DFT results

## Cu5Au3O4 [C2]
GGA-PBE results
remark: doubtful: the gap is so narrow that the bands may be inverted
electron effective mass m*: 1.25 m_0

## Sn4Cu3Au [P-3m1], under +1.2% shear between [11-20] and [1-100]
PBEsol+D3(BJ) results
DOS within ~0.2 eV of E_F: 0.352 states/eV per atom

## Zn3Se2Te [P63mc]
r²SCAN results
direction-averaged hole mass m_h (harmonic mean): 0.295 m_0

## PbMgO2 [P4mm]
rev-vdW-DF2 results
formation enthalpy: -1.85 eV atom⁻¹